Calculated properties

Compound	Symmetry	Functional	Result
Mn₄IrCu₃	P4mm, tetragonal	r2SCAN	maximum magnetic moment on an individual atom 3.90 Bohr magnetons; J_s 0.00 T; modulus of the electron spin polarization P(E_F) 0.00 %; ferromagnetic stabilization energy relative to the lowest competing magnetic order -176 meV per magnetic atom
GeVO₄	Cmmm, orthorhombic	r2SCAN	enthalpy of formation -2.2 eV atom⁻¹
Cu₃O₄	Pm3̄n, cubic	r2SCAN	average volume per atom 10 A^3/atom
PdHg2	P4/mmm	r2SCAN+rVV10	magnetic moment per atom 0.0 Bohr magnetons per atom